DFT-PBE gives Ge substituting for Si (site 1 of 2) in Hf1 O8 Si2 Zr1 (space group No. 119) (1 in every 6 substituted) a substitution energy of 3.75 eV.
DFT-PBEsol gives Mg substituting for In (next to 1 As and 3 P) in As1 In6 P5 (space group No. 21) (1 in every 12 substituted) (remark: doubtful: it includes the strain energy of another functional's geometry) a substitution energy of 0.28 eV.
SevenNet-l3i5 (machine-learned potential) gives Al substituting for Zn in Mg1 Se2 Zn1 (space group No. 166) (1 in every 7 substituted) a substitution energy of -0.86 eV.
DFT (LDA) predicts that Hg substituting for Ga (site 1 of 2) in Ga1 In2 N3 (space group No. 156) (1 in every 6 substituted) has a substitution energy of 3.78 eV.
MACE-MPA-0 (machine-learned potential) gives Cl substituting for P in As1 Nb1 P1 (space group No. 12) (1 in every 12 substituted) a substitution energy of 0.69 eV.
r²SCAN+rVV10 gives Bi substituting for S (next to 1 Mo and 2 Nb) in Mo2 Nb1 S8 W1 (space group No. 25) (1 in every 16 substituted) (remark: doubtful: it includes the strain energy of another functional's geometry) a substitution energy of 2.38 eV.
MACE-MPA-0+D3(BJ) (machine-learned potential) predicts that S substituting for Se in antimony selenoiodide (SbSeI) (space group No. 62) (1 in every 8 substituted) has a substitution energy of -0.12 eV.
DFT-PBEsol gives S substituting for As in In4AlGaP4As2 (space group P2) (1 in 4) a substitution energy of -0.09 eV.
PBE+D3(BJ) predicts that Mg substituting for In in CuAu-I ordered InGaAs2 (space group No. 115) (1 in every 8 substituted) (remark: doubtful: it includes the strain energy of another functional's geometry) has a substitution energy of -0.04 eV.
revPBE predicts that B substituting for Si (site 4 of 8) in Ge3 Si8 Sn1 (space group No. 156) (1 in every 24 substituted) (remark: doubtful: it includes the strain energy of another functional's geometry) has a substitution energy of 0.73 eV.
DFT-PBE gives substitutional Ga in silicon (Si) (space group No. 206) (1 in every 32 substituted) a substitution energy of 0.39 eV.
DFT (r2SCAN) predicts that N substituting for C in C2 I1 Y3 (space group No. 164) (1 in every 8 substituted) has a substitution energy of -2.51 eV.
PET-MAD-S 1.6 (machine-learned potential) gives Sc substituting for W (site 2 of 2) in TaNbW2S8 (space group P1) (1 in 4) (remark: doubtful: it includes the strain energy of another functional's geometry) a substitution energy of -0.94 eV.
PBEsol+D3(BJ) predicts that Bi substituting for Ge in C2 Ge1 Si1 (space group No. 187) (1 in every 9 substituted) (remark: doubtful: it includes the strain energy of another functional's geometry) has a substitution energy of 3.47 eV.
DFT-PBE predicts that Bi substituting for Cd in Cd1 S2 Zn1 (space group No. 115) (-1.5% biaxial strain in the (001) plane, 1/8 doping) has a substitution energy of 2.58 eV.
MACE-MPA-0 (machine-learned potential) gives Si substituting for As (site 5 of 6) in As6 B5 Ga1 (space group No. 8) (1 in every 18 substituted) a substitution energy of 0.50 eV.
SevenNet-0 (machine-learned potential) gives N substituting for O in O1 S1 Sn1 (space group No. 198) (1 in every 16 substituted) a substitution energy of 3.41 eV.
PET-OMat-S (machine-learned potential) gives As substituting for Se in Mg2SnZn3S3Se3 (space group P31m) (1 in 9) a substitution energy of 1.26 eV.
revPBE+D3(BJ) predicts that Cd substituting for Al (next to 4 As) in Al2 As1 P1 (space group No. 160) (1 in every 16 substituted) (remark: doubtful: it includes the strain energy of another functional's geometry) has a substitution energy of 1.75 eV.
SCAN gives Sb substituting for Ge (3-fold site) in Ge2 Se1 Sn1 Te2 (space group No. 156) (1 in every 8 substituted) (remark: doubtful: it includes the strain energy of another functional's geometry) a substitution energy of 0.66 eV.
r²SCAN+D3(BJ) predicts that N substituting for C (next to 3 Si and 1 Sn) in C2 Ge1 Si2 Sn1 (space group No. 156) (1 in every 8 substituted) (remark: doubtful: it includes the strain energy of another functional's geometry) has a substitution energy of -0.71 eV.
DFT-PBE predicts that As substituting for S (site 2 of 2) in Pb4 S3 Se1 (space group No. 166) (1 in every 12 substituted) has a substitution energy of 1.66 eV.
DFT (LDA) gives Al substituting for Sn in Ge4 Si1 Sn3 (space group No. 215) (1 in every 12 substituted) a substitution energy of 0.00 eV.
MACE-MPA-0 (machine-learned potential) predicts that Mn substituting for W (site 1 of 2) in Mo1 Si8 W3 (space group No. 10) (1 in every 6 substituted) has a substitution energy of 0.46 eV.